DFT results

With r2SCAN, we obtain for decohesion at a (111) layer of tantalum atoms substituting for cobalt in CoSi$_{2}$ (Fm-3m) (CaF2-type structure, Ta areal density 2.05 nm⁻² or 1 per 4 in-plane primitive cells, neutral supercell, cut between layers spaced 1.53 Å, Si outermost on both faces) (remark: not checked against measurements) a change in relaxed ideal work of fracture per Ta atom (energy at the new surface minus that in the bulk, negative if embrittling) of -1.17 eV, a change in relaxed work of separation ΔW$_{sep}$/W$_{sep}$,0 relative to the pure crystal of -11.5 % and a relaxed W$_{sep}$ (total for the two surfaces) of 2.97 J/m2.